Computed values

r2SCAN+rVV10 run on perovskite superlattice with SrTiO₃ and BaTiO₃ layered parallel to the (111) plane, 1 and 3 cation planes in turn, stress-free, space group R3m (remark: not checked against measurements) finished: mean distance between strontium and its coordinating neighbours = 2.788 Å, shortest nearest-neighbour bond length at Sr sites = 2.688 Å, ECN of Sr = 11.7, maximum strontium offset with respect to its site in the ideal structure = 0.13 Å, mean distance between barium and its coordinating neighbours = 2.816 Å, shortest nearest-neighbour bond length at Ba sites = 2.757 Å
DFT-HSE06 run on Si (silicon), S-Ni pair (S_Si–Niᵢ), net spin 0 μB at charge 0 and 1 μB at charge -1, in a metastable form at charge 0 (remark: it has rearranged away from the named sites) finished: ΔQ in the one-dimensional configuration coordinate diagram (0/-1) = 1.46 amu^½ Å, largest shift in atomic position between the relaxed 0 and -1 charge states = 0.10 Å
r2SCAN ΔSCF on r2SCAN+rVV10 geometries run on pristine tungsten (110) substrate, S atom (in C2H5S; bonded to C, and to 3 W of the surface) of the adsorbed product of the step EtSH → SEt* + H* (EtSH dissociates at a bond to H), coverage 0.88 per nm² (remark: its lab check passed, but had no case like this; the product may have lower forms) finished: S 2p3/2 binding energy (referenced to the Fermi level, calibrated to one measured line) = 162.88 eV
transition-state theory on rev-vdW-DF2//r2SCAN+rVV10 run on clean (111) surface of copper, dichlorobis(cyclopentadienyl)hafnium adsorbed on a full inhibitor layer of butanethiol (bound by BuSH → C4H9S* + ½ H2; 6.1 per nm²), less one molecule per cell,, 1.48 nm² cell (remark: not checked against measurements; with estimated vibrations) finished: log10 k_des (k_des in s⁻¹) for desorption of the intact molecule at 150 °C = 12.6